Computed values

Compound & Space group & Case & Functional & Remark & Substitutional energy [eV] \\
\hline
rocksalt scandium nitride & - & zirconium on the scandium site ($\mathrm{Zr_{Sc}}$), 1 out of 16 & SevenNet-l3i5 (machine-learned potential) & - & -0.01 \\
Sr-Pt-Ga-Al compound SrPt$_2$GaAl & I$\bar{4}$m2 & gold on the platinum site ($\mathrm{Au_{Pt}}$), 1 out of 10 & MS0 & doubtful: it includes the strain energy of another functional's geometry & 0.49 \\
In5AlP6 & C2 & Ge substituting for P (site 3 of 3), 1 in 18 & PBEsol & doubtful: it relaxed to a cell whose proportions differ from the given one's by over 8% & 1.61 \\
orthorhombic platinum silicide & - & scandium on the platinum site ($\mathrm{Sc_{Pt}}$), 1 out of 16 & HSE06 & - & 0.88 \\
MgZn$_5$S$_5$Se & P3m1 & tellurium on the selenium site ($\mathrm{Te_{Se}}$), 1 out of 4 & PBEsol+D3(BJ) & doubtful: it includes the strain energy of another functional's geometry & 1.06 \\
tantalum disulfide & R$\bar{3}$m & tungsten on the tantalum site ($\mathrm{W_{Ta}}$), 1 out of 8 & HSE06+D3(BJ) & - & 2.00 \\
spinel ZnGa2O4 & Fd-3m & Bi substituting for Zn, 1 in 4 & LDA & doubtful: it includes the strain energy of another functional's geometry & 4.55 \\
platinum(II) sulfide & P4$_2$/m & calcium on the platinum site ($\mathrm{Ca_{Pt}}$) (site 1 of 3), 1 out of 16 & r2SCAN+rVV10 & - & -1.89 \\
Y2Pt5Si2 & P4/mmm & Ca substituting for Y (12-fold site), 1 in 8 & PET-MAD-S 1.6 (machine-learned potential) & - & 1.01 \\
Ag$_6$GeSO$_8$ & I4$_1$/amd & tungsten on the silver site ($\mathrm{W_{Ag}}$) (5-fold site), 1 out of 12 & LDA & doubtful: it includes the strain energy of another functional's geometry & 0.35 \\
SbBO$_3$ & - & zinc on the antimony site ($\mathrm{Zn_{Sb}}$) in a sheet, 1 out of 6 & r2SCAN+D3(BJ) & - & 1.69 \\
ZrCo$_3$B$_2$ (zirconium cobalt boride) & R$\bar{3}$m & niobium on the zirconium site ($\mathrm{Nb_{Zr}}$) (site 1 of 2), 1 out of 6 & PET-MAD-S 1.6 (machine-learned potential) & - & 0.67 \\
Y$_4$GaTeSe$_2$ & P2/m & tin on the gallium site ($\mathrm{Sn_{Ga}}$), 1 out of 4 & SevenNet-0 (machine-learned potential) & - & -0.36 \\
Sr-Pt-Zn compound SrPtZn & Pnma & palladium on the platinum site ($\mathrm{Pd_{Pt}}$), 1 out of 8 & r2SCAN+SOC & doubtful: it includes the strain energy of another functional's geometry & 0.48 \\
CsLiMnTe$_2$ (cesium lithium manganese telluride) & I$\bar{4}$m2 & copper on the manganese site ($\mathrm{Cu_{Mn}}$), 1 out of 5 & PET-OMat-S (machine-learned potential) & not the ground state & 0.39 \\
Ta2Rh5Ni & Pbam & Fe substituting for Ni, 1 in 4 & PBEsol & - & 0.42 \\
CaMg2Au2 & P2/m & Pd substituting for Au, 1 in 12 & r2SCAN & - & 0.04 \\
Pb$_3$Ga$_3$Ge$_2$SbO$_{14}$ & P321 & copper on the lead site ($\mathrm{Cu_{Pb}}$), 1 out of 6 & PET-OMat-S (machine-learned potential) & - & 2.75 \\
Hf$_2$Zr$_2$S$_3$Se$_5$ & Pm & indium on the zirconium site ($\mathrm{In_{Zr}}$) (next to 1 S and 5 Se), 1 out of 4 & MS1 & doubtful: it includes the strain energy of another functional's geometry & 4.21 \\
HgZn$_2$SeTe$_2$ & P3m1 & iodine on the selenium site ($\mathrm{I_{Se}}$) (next to 4 Zn), 1 out of 6 & PBEsol+D3 & - & 0.83 \\
BiTaO4 & P-1 & Zr substituting for Bi (site 2 of 2), 1 in 4 & r2SCAN-L & doubtful: it includes the strain energy of another functional's geometry & -3.90 \\
Mg$_3$In$_2$Ge$_3$N$_8$ & P$\bar{4}$ & zinc on the magnesium site ($\mathrm{Zn_{Mg}}$) (site 1 of 2), 1 out of 6 & PBEsol & - & 1.47 \\
Pt$_2$S$_2$SeTe & Cm & bismuth on the platinum site ($\mathrm{Bi_{Pt}}$) (next to 1 S, 2 Se and 3 Te), 1 out of 12 & PET-OMat-S (machine-learned potential) & doubtful: it includes the strain energy of another functional's geometry & 1.49 \\
Y$_2$Pt$_9$Sb (yttrium platinum antimonide) & P4/mmm & bismuth on the antimony site ($\mathrm{Bi_{Sb}}$), 1 out of 4 & PBEsol & - & 0.71 \\
HgGeF$_6$ & R$\bar{3}$ & indium on the mercury site ($\mathrm{In_{Hg}}$), 1 out of 4 & PET-OMat-S (machine-learned potential) & - & -2.89 \\
Sc$_2$H$_2$ClBr$_3$ & P3m1 & selenium on the bromine site ($\mathrm{Se_{Br}}$) (site 3 of 3), 1 out of 12 & rVV10 & - & 2.47 \\
W$_3$Mo$_2$S$_7$Se$_3$ & Cm & phosphorus on the sulfur site ($\mathrm{P_{S}}$) (site 5 of 7), 1 out of 14 & r2SCAN+D3(BJ)-ATM & - & 1.91 \\
scandium(III) sulfide & Fddd & antimony on the scandium site ($\mathrm{Sb_{Sc}}$) (site 1 of 2), 1 out of 16 & r2SCAN+D3(BJ) & - & 5.23 \\
Hf-Ir-Au compound Hf$_3$Ir$_2$Au$_3$ & P$\bar{6}$2m & cadmium on the gold site ($\mathrm{Cd_{Au}}$), 1 out of 9 & r2SCAN-L & doubtful: it includes the strain energy of another functional's geometry & 0.39 \\
In$_7$GaP$_6$Sb$_2$ & Cm & mercury on the indium site ($\mathrm{Hg_{In}}$) (site 4 of 5), 1 out of 14 & PBEsol & - & 0.97 \\
wolframite-type scandium tantalate & - & gadolinium on the scandium site ($\mathrm{Gd_{Sc}}$), 1 out of 4 & PBEsol & - & 0.23 \\
HfZr$_5$N$_6$ (hafnium zirconium nitride) & P$\bar{6}$m2 & lead on the zirconium site ($\mathrm{Pb_{Zr}}$) (site 1 of 3), 1 out of 20 & SG4 & doubtful: it includes the strain energy of another functional's geometry & 7.09 \\